Simulation summary

| Crystal | Symmetry | Functional | Result |
|---|---|---|---|
| Au3Mg | Pm-3m, #221 | r2SCAN meta-GGA | density 14.79 g/cm³; energy above competing phases 19 meV/atom; cohesive energy 3.36 eV/atom; states at Fermi level 0.29 per eV per atom |
| GeO6Zn4 | P3, #143 | r2SCAN meta-GGA | density 4.97 g/cm³; energy above competing phases 51 meV/atom; cohesive energy 4.10 eV/atom |
| AgBaFTe | P4/nmm, #129 | r2SCAN meta-GGA | density 6.49 g/cm³; energy above competing phases -46 meV/atom; cohesive energy 4.21 eV/atom |
| HgSe2Zn | I-42d, #122 | r2SCAN meta-GGA | density 6.81 g/cm³; energy above competing phases 9 meV/atom; cohesive energy 2.29 eV/atom |
| La2Cu2In | P4/mbm | r2SCAN meta-GGA | density 7.11 g/cm³; energy above competing phases 2 meV/atom; cohesive energy 3.98 eV/atom; states at Fermi level 0.69 per eV per atom |
| α-O4SnW | - | r2SCAN meta-GGA | density 7.36 g/cm³; energy above competing phases 2 meV/atom; cohesive energy 5.79 eV/atom |
| Cl3Cs2FGe | Pnma, #62 | r2SCAN meta-GGA | density 3.34 g/cm³; energy above competing phases 32 meV/atom; cohesive energy 3.42 eV/atom |
| B6Be3O15Y2 | Cc, #9 | r2SCAN+rVV10 | density 4.06 g/cm³; energy above competing phases 50 meV/atom; cohesive energy 6.86 eV/atom |
| Mo4N2H | I-4m2 | r2SCAN meta-GGA | density 9.30 g/cm³; energy above competing phases 117 meV/atom; cohesive energy 5.16 eV/atom; states at Fermi level 0.55 per eV per atom |
| Ag4Li5Sb3 | P31m, #157 | r2SCAN meta-GGA | density 6.18 g/cm³; energy above competing phases 9 meV/atom; cohesive energy 2.66 eV/atom; states at Fermi level 0.01 per eV per atom |
| F2NSc2 | P-3m1, #164 | r2SCAN meta-GGA | density 3.82 g/cm³; energy above competing phases 14 meV/atom; cohesive energy 6.06 eV/atom; states at Fermi level 0.24 per eV per atom |
| B9LiOs3Ru2 | P-62m, #189 | r2SCAN meta-GGA | density 10.07 g/cm³; energy above competing phases 184 meV/atom; cohesive energy 6.40 eV/atom; states at Fermi level 0.25 per eV per atom |